r2SCAN meta-GGA gives the (11-20) face of Ni2CuAl2 (space group R3m, no. 160) (5.3 Å thin film) a D(E) averaged from about 0.2 eV below to about 0.2 eV above E_F of 0.560 states/eV per atom.